Simulation summary

With rev-vdW-DF2, we obtain for the reaction AlBr2I* → AlBrI* + Br* on Al-terminated γ-TiAl(110) (remark: this method puts whole depositions too far uphill) a surface reaction energy ΔE, each adsorbate in its own cell of 0.02 eV.

Calculations on the etch step *PtF + *F → PtF2(g) (the Pt is an adatom, and takes F from the terrace) on Pt(111) with 3.7 F per nm² on its terrace (1.07 nm² cell) with r²SCAN+rVV10 (remark: not checked against measurements; its electronic state is in doubt; the open-shell product is less sure) yield an energy change of reaction through to fully separated products of 2.68 eV and a product desorption energy from the most stable adsorption geometry found of 3.09 eV.

Calculations on the reaction P-O + H2 → P-H + H-O of one molecule with one P-O bond in BPSG oxide with atomic ratios B/Si = 3/14 and P/Si = 2/14 (simulation cell Si28B6P4O75) (site-averaged over 3 representative bonds) with rev-vdW-DF2 on r²SCAN+rVV10 geometries (remark: the same calculation in r2SCAN+rVV10 missed its lab check on reaction energies; the glass is a bond-switching model) yield an energy of the product minus that of the free molecule plus the empty glass of 0.37 eV.

Calculations on BOC(CH3)(CHC(CH3)(O))* → acac* + B* on the Ru(0001) surface (acac: acetylacetonate) with rev-vdW-DF2 (remark: not checked against measurements) yield a surface reaction energy ΔE, each adsorbate in its own cell of 0.43 eV.

With PBE0-D3(BJ) on r²SCAN+rVV10 geometries, we obtain for the reaction Hf-N + NH3 → Hf-NH2 + H-N of one molecule with one Hf-N bond in amorphous Hf2Si2O5N2 (mean over 3 typical bonds) (remark: the same calculation in r2SCAN+rVV10 missed its lab check on reaction energies; a learned potential made the glass; the search is unsure in glasses with a metal; at some sites the attacked bond doesn't fully break; at some sites it includes a lasting rearrangement of the glass) an energy of the product minus that of the free molecule plus the empty glass of 0.29 eV.

Calculations on the conversion of Ta(NH)I2* to Ta(HI)NI* on N-terminated ε-TaN(10-11) with optB88-vdW//rev-vdW-DF2 (remark: this method puts whole depositions too far uphill) yield a surface reaction energy ΔE, each adsorbate in its own cell of 1.99 eV.

Calculations on the reaction Ti(CH3CH(CH3)O)3(CH3C(CH3)O)* → Ti(CH3CH(CH3)O)3* + CH3C(CH3)O* on Si-terminated C54-TiSi2(111) with r²SCAN+rVV10//rev-vdW-DF2 (remark: this method puts whole depositions too far uphill) yield a surface reaction energy ΔE, each adsorbate in its own cell of -0.20 eV.

Calculations on dissociation of cyclic CH(SiCl)CHCHCHCH* into (Cp)* + SiCl* on Si-terminated CoSi2(111) with optB88-vdW//rev-vdW-DF2 (remark: not checked against measurements) yield a surface reaction energy ΔE, each adsorbate in its own cell of 0.23 eV.

With r²SCAN+rVV10//rev-vdW-DF2, we obtain for the reaction Ni(CH3CH(CH2)CH3)Cl* → NiCl* + CH3CH(CH2)CH3* on Al/Ni-terminated NiAl(110) (remark: this method puts whole depositions too far uphill) a surface reaction energy ΔE, each adsorbate in its own cell of 0.54 eV.

Calculations on the reaction B-N + H2 → B-H + H-N of one molecule with one B-N bond in amorphous SiBCN with 8% H (modelled as Si28B24N54C8H10) (at one 1.55 Å bond picked for a low transition state, with the attacked B bonded to 3 N, and the leaving N to 2 B and 1 Si at angles of 105° and 118° to the bond) with PBE0-D3(BJ) on r²SCAN+rVV10 geometries (remark: the same calculation in r2SCAN+rVV10 missed its lab check on reaction energies; the glass is a bond-switching model; this glass's gap and easiest reactions may be those of defects) yield an energy of the product minus that of the free molecule plus the empty glass of -1.30 eV.

With RPBE//rev-vdW-DF2, we obtain for the reaction Hf(N(CH3)2)2* → Hf(N(CH3)2)* + N(CH3)2* on Si-terminated HfSi(210) (axes b < c < a) (remark: this method puts whole depositions too far uphill) a surface reaction energy ΔE, each adsorbate in its own cell of 0.94 eV.

Calculations on the reaction Cl* + H* → HCl(g) (recombinative desorption) with one atom from each of two neighbouring top atoms that aren't dimerised (SiH-Cl and SiH-H) on otherwise H-passivated Si(001)-2×1 surface (cell cross-section 2.36 nm² parallel to the surface) with HSE06-D3(BJ)//r²SCAN+rVV10 (remark: not checked against measurements) yield a net reaction energy to the desorbed, separated products of 0.93 eV, an energy of reaction to the adsorbed products (desorption not included) of 0.77 eV and a product desorption energy of 0.16 eV.

Calculations on the reaction O-H* + AlMe3 → O-AlMe2* + CH4 (AlMe3 = trimethylaluminium) on TiN(111) covered by a complete O layer continuing the N sublattice, with H on one third of the O atoms (cell footprint 0.93 nm²) with RPBE//r²SCAN+rVV10 (remark: not checked against measurements) yield a ΔE, separated reactants → adsorbed products of -1.07 eV, a reaction energy including product desorption, relative to the separated reactants of -1.30 eV, a reaction energy from the separated reactants to the separated products, with the surface annealed of -1.62 eV and a by-product desorption energy of -0.23 eV.

Calculations on the reaction TiCl2* → TiCl* + Cl* (further dissociation; following TiCl4 → TiCl3* + Cl* and then TiCl3* → TiCl2* + Cl*; the grafted Ti is bonded to four Mo of the surface) on Mo(110) surface, no adsorbates or surface termination groups (cell cross-section 1.12 nm² parallel to the surface) with rev-vdW-DF2//r²SCAN+rVV10 (remark: not checked against measurements; the initial surface has a lower form) yield a reaction energy ΔE of 0.06 eV and a reaction energy for forming the product at the most favorable site found of -0.01 eV.

With optB88-vdW//rev-vdW-DF2, we obtain for the dissociation of SiHI3* into SiHI2* and I* on Si-terminated hexagonal MoSi2(10-11) (remark: not checked against measurements; the surface itself rearranges; an adsorbate has partly split) a surface reaction energy ΔE, each adsorbate in its own cell of -1.36 eV.

With ωB97M-V//r²SCAN+rVV10, we obtain for the reaction SiH4 → SiH3* + H* on a-HfO2 with a surface OH coverage of 6.7 per nm² (cell footprint 1.19 nm²) (remark: not checked against measurements; one patch of a glass that a learned potential made; other bonds change too) a ΔE, separated reactants → adsorbed products of 0.38 eV.